Calculated properties

Crystal & Space group & Functional & Density [g/cm³] & Signed distance to the hull of all other phases (positive above) [meV per atom] & Cohesion energy [eV atom⁻¹] \\
\hline
tetragonal CdAu2O4 & I41/a & DFT-r2SCAN & 10.64 & -125 & 3.34 \\